## YIrCu (Pnma)
r2SCAN+rVV10 results
total magnetic moment per atom: 0.0 μB/atom

## HfTi15N16 (Im-3m)
DFT-r2SCAN results
total magnetic moment per atom: 0.0 μB/atom

## PrSeF (P4/nmm)
r2SCAN+rVV10 results
remark: 4f moments left out
total magnetic moment per atom: 0.0 μB/atom

## Sb4As3 (R-3m)
r2SCAN+rVV10 results
total magnetic moment per atom: 0.0 μB/atom

## KLiTe2 (C2)
r2SCAN+rVV10 results
total magnetic moment per atom: 0.0 μB/atom

## LaIr2Al2 (P4/nmm)
DFT-r2SCAN results
total magnetic moment per atom: 0.0 μB/atom

## Na2Sn4O9 (P-3c1)
DFT-r2SCAN results
total magnetic moment per atom: 0.0 μB/atom

## Ca16Mg7MoBi16 (P1)
r2SCAN+rVV10 results
total magnetic moment per atom: 0.0 μB/atom

## NiTaO4 (P2/c)
DFT-r2SCAN results
remark: the magnetic order is undecided
total magnetic moment per atom: 0.2 μB/atom

## Ca7Pt24GeO48 (Cmm2)
DFT-HSE06 results
total magnetic moment per atom: 0.0 μB/atom

## SrZrO3 (Pnma)
r2SCAN0 results
total magnetic moment per atom: 0.0 μB/atom

## YAs (F-43m)
r2SCAN+rVV10 results
total magnetic moment per atom: 0.0 μB/atom

## LiGe2N3 (Cmc21)
DFT-r2SCAN results
total magnetic moment per atom: 0.0 μB/atom

## Y2Pd5Cu5 (Pmmm)
DFT-r2SCAN results
total magnetic moment per atom: 0.0 μB/atom

## Na2CN2 (C2/m)
r2SCAN+rVV10 results
total magnetic moment per atom: 0.0 μB/atom

## BaSr3Ti4O12 (Amm2)
DFT-HSE06 results
total magnetic moment per atom: 0.0 μB/atom

## Tl2ZnTe2 (C2/c)
r2SCAN+rVV10 results
total magnetic moment per atom: 0.0 μB/atom

## Ho8Cu8HgPb7 (Fmm2)
DFT-r2SCAN results
remark: 4f moments left out
total magnetic moment per atom: 0.0 μB/atom

## silicocarnotite-type Ca3Y2Si3O12
DFT-r2SCAN results
total magnetic moment per atom: 0.0 μB/atom

## BiInO4 (P21/c)
HSE06+D3 results
total magnetic moment per atom: 0.0 μB/atom

## Rb3TaSe4 (Pnma)
r2SCAN+rVV10 results
total magnetic moment per atom: 0.0 μB/atom

## HfMnPt6 (P4/mmm)
DFT-r2SCAN results
total magnetic moment per atom: 0.6 μB/atom

## beta-Nb2C (P-31m)
DFT-r2SCAN results
total magnetic moment per atom: 0.0 μB/atom

## NiPdAs (P-62m)
DFT-r2SCAN results
total magnetic moment per atom: 0.0 μB/atom